According to transition-state theory on r2SCAN+rVV10, the reaction OH* + N2H4 → NHNH2* + H2O (surface group's replacement) on OH-terminated amorphous InGaZnO4 (6.9 OH nm⁻²) (simulation cell of area 1.16 nm²) (remark: not checked against measurements; a higher saddle may lie on the way; one patch of a glass that a learned potential made; the barrier may be largely the molecule's release from another site; the products lie above the transition state) has a log10 of the rate of crossing the barrier in s⁻¹ (from the gas at 1 Torr, per free site, 300 °C) of 4.2, a log10 of the rate of crossing the barrier in s⁻¹ (from the gas at 1 Torr, per free site, 400 °C) of 3.7, a log10 of the rate constant of crossing the barrier in s⁻¹ (from the adsorbed state, 100 °C) of 0.2, a log10 of the rate constant of crossing the barrier in s⁻¹ (from the adsorbed state, 200 °C) of 2.8, a log10 of the rate constant of crossing the barrier in s⁻¹ (from the adsorbed state, 300 °C) of 4.5 and a log10 of the rate constant of crossing the barrier in s⁻¹ (from the adsorbed state, 400 °C) of 5.7.

According to PBEsol on r2SCAN+rVV10 geometries, Mg/La co-doped SrHfO3 perovskite (1 Mg replacing Hf and 2 La replacing Sr per 8 f.u.) (lowest-energy configuration found, zero stress, space group P1, pseudocubic axes with a ≤ b ≤ c) (remark: not checked against measurements) has a mean Born effective charge of O along a of -2.65 e, a mean Born effective charge of O along b of -2.69 e and a mean Born effective charge of O along c of -2.69 e.

At the LAK on r2SCAN geometries level, an O atom (bonded to 2 In and 2 Ga; 2.54 Å from the defect) at interstitial H (charge -1; as a hydroxyl; nearest metals Zn at 2.4 Å, Ga at 2.5 Å, In at 2.7 Å, In at 2.7 Å and In at 2.7 Å) in amorphous phase of In-Ga-Zn-O with 2:1:3 cation stoichiometry (remark: such values missed their lab check; a learned potential made the glass; metals trap two of the electrons, and in HSE06 such forms are almost never as stable as charge +1; includes a lasting rearrangement of the glass) shows a quadrupole coupling C_Q of ¹⁷O of 1.79 MHz.

According to r2SCAN on r2SCAN+rVV10 geometries, an N atom (in N2, which has no bond to the surface; bonded to N; one of 2 alike) of reacted N2O (split into N2 (with no bond to the surface) and O (on Si)) on hydrogen-passivated Si(111) surface with one H per outermost Si atom (adsorbed at a surface density of 0.87 × 10¹⁴ per cm²) (remark: other products may be lower; less sure, as electrons probably drifted into a level that the hole pulls down; a charge-transfer final state, so the main line may lie higher) has a Bader charge of N (with the core hole, counting its charge) of -0.60 e and an adsorbate's gain of Bader electrons with the core hole (which overstates the charge transfer) of 0.61.

At the HSE level, the C(Al) defect in alpha-Al2O3 (most stable geometry for each charge state) (remark: the supercell may bias an open shell's anisotropy; a charge isn't stable at this strain; not checked against measurements) shows a transition level above the valence band top at +2% biaxial strain in the (001) plane (0/-1) of 4.625 eV.

According to PW6B95-D3(BJ)//ωB97X-D3(BJ), the vapor-phase ligand metathesis of MoO2Br2 with AlH3 giving MoH(O)2Br and AlH2Br (remark: not checked against measurements; the saddle lies below the separated products) has an activation enthalpy at 298 K (from separated reactants, singlet path) of -75.9 kJ/mol.

At the r²SCAN level, an O atom (bonded to 3 Ga at 1.84 to 1.90 Å) (the higher in coupling of 2 such) in Ga2O3 in the amorphous phase (defect-free, melt-quenched sample 1) (remark: such values missed their lab check; a learned potential made the glass) shows a quadrupole coupling C_Q of ¹⁷O of 5.36 MHz and a field-gradient asymmetry η of 0.07.

According to B2GP-PLYP-D3(BJ)//ωB97X-D3(BJ), the gas-phase dissociative electron attachment e⁻ + Mo(NtBu)Br → MoBr + NtBu⁻ (remark: not checked against measurements) has a thermochemical threshold energy at 0 K of 4.65 eV.